At the HSE06 on r2SCAN geometries level, a Ga atom (bonded to 4 O; 2.64 Å from the defect) at interstitial H (charge -1; as H on metal; nearest metals Ga at 1.6 Å, In at 2.5 Å, In at 2.5 Å, Zn at 2.6 Å and Ga at 2.6 Å) in InGaZnO₄ in a low-density amorphous state at 5.53 g/cm³ (remark: such values missed their lab check; a learned potential made the glass; usually not the lowest form at this charge) shows a quadrupole coupling C_Q of ⁷¹Ga of 19.9 MHz.